Computed values

bis(ethylcyclopentadienyl)ruthenium(II) on the clean Ti(0001) surface, molecular adsorbate, areal density 0.84 nm⁻²
functional: r2SCAN+rVV10
remark: partly dissociated, with a bond stretched by over 18%; may include a change of the slab's magnetic state; the slab's magnetism is unchecked; the slab's magnetism is probably much exaggerated; at best metastable, as a reacted form is lower in r2SCAN+rVV10
length of the shortest adsorbate-to-surface Ru-Ti bond: 2.37 Å
largest adsorption-induced change in Ru-C bond length: 1.887 Å
largest change in d(C–C) from the free to the adsorbed molecule: 0.157 Å
largest adsorption-induced change in C-H bond length: 0.050 Å